Calculated properties

With TASK, we obtain for near-interfacial Zn_i defect in an a-HfO2/a-InGaZn4O7 stack (1.0 Å into the amorphous InGaZn4O7 from interface 2, bonded to 4 O at charge +2) (remark: one site in one model; shallow levels aren't counted; includes a wider rearrangement of the stack; the defect moves or rebonds away from this site) a charge state stable throughout the band gap of amorphous InGaZn4O7 of 2 e.